Calculations on Mg$_2$N$_2$Sr [P$\bar{3}$m1] with r2SCAN+rVV10 yield a compression modulus of 104 GPa.

With r2SCAN+rVV10, we obtain for TeTl$_2$ [P6$_3$/mmc] a formation enthalpy of -0.30 eV/atom. In experiments on TeTl2 (C2/c), the formation enthalpy is -92 kJ/mol (298 K).

Calculations on O vacancy in Hf2ZrO6 [P21/c] with r2SCAN, against HSE06's band edges yield a donor level below the CBM of 1.40 eV and an ionisation energy of the defect's deepest level with respect to the closer band edge of 2.01 eV.

Calculations on K$_2$O$_2$Zn [Ibam] with r2SCAN+rVV10 yield a net magnetic moment μ of 0.00 Bohr magnetons per atom.

Calculations on YbMn2AsN [Cmcm] with r²SCAN yield a volume per atom of 15.3 A^3/atom.

Calculations on I$_3$LiZn [P1] with r2SCAN+rVV10 yield a volume per atom of 34.7 A^3/atom.

With r2SCAN+rVV10, we obtain for GeSi14C15 [Cm] a compression modulus of 227 GPa.

Calculations on Co$_2$Sc [P6$_3$/mmc] with r²SCAN yield a ρ$_{calc}$ of 6.55 g/cm³, an energy relative to competing phases of -45 meV atom⁻¹, a cohesive energy of 4.76 eV/atom and a total density of states (TDOS) at E$_F$ of 0.83 per eV per atom.

Calculations on AlCoF₆ [Fm-3m] with HSE yield a computed minimum direct band gap of 3.88 eV.

With r²SCAN, we obtain for TaW4Sn [I4/mmm] a ρ$_{calc}$ of 16.13 g/cm³, a cohesive energy of 7.16 eV/atom and a total density of states (TDOS) at E$_F$ of 0.373 per eV per atom.

Calculations on a (101) slab of β-Ta [P4$_2$/mnm] with r²SCAN yield a surface energy per unit area of 2.72 J/m². Measurements on Ta (phase not stated) find a mean surface energy of 2.5 J/m² (at melting point).

With r²SCAN, we obtain for H$_{\mathrm{i}}$ in GaGeRu$_2$ [Fm$\bar{3}$m] a difference in total cell magnetic moment (with minus without one interstitial H atom) of 0.00 μ_B.